DFT results

Formula	Space group	Case	Method	Net spin moment of the cell [μB]	Largest spin moment on one atom [μB]
SnP₂O₆F₂	P3̄	Ge_P defect, 1/6 substitution	rev-vdW-DF2	1	0.181